near-interface O vacancy with 2 N substituted for 2 O beside it, for amorphous Al2O3 on amorphous InGa3Zn2O8, 0.7 Å from interface 1 on the amorphous Al2O3 side / r2SCAN (remark: one site in one model; the glass itself may hold the carrier; includes a wider rearrangement of the stack; the same calculation in HSE06 missed its lab check) / (+2/0) charge transition level above the VBM of amorphous InGa3Zn2O8 1.14 eV
interstitial H near the interface of amorphous HfO2 on amorphous InGa3Zn2O8, 1.1 Å into the amorphous InGa3Zn2O8 from interface 1, bonded to 1 O at charge +1, bonded to 2 Zn at charge -1 / HISS (remark: one site in one model; one charge is only metastable; the glass itself may hold the carrier; the same calculation in HSE06 missed its lab check) / (+1/-1) charge transition level above the VBM of amorphous InGa3Zn2O8 4.53 eV